Calculated properties

[TASK] near-interface O vacancy with 2 N substituted for 2 O beside it, for amorphous Al2O3 on amorphous SiO2, in the amorphous Al2O3, 0.6 Å away from interface 1 (remark: one site in one model; shallow levels aren't counted; involves a charge at which two N have bonded as N2 or its anion; the defect moves or rebonds away from this site; includes a wider rearrangement of the stack): q(EF = E_VBM), a-Al2O3 = 3 e, defect charge state with the Fermi level at the conduction band edge of amorphous Al2O3 = -2 e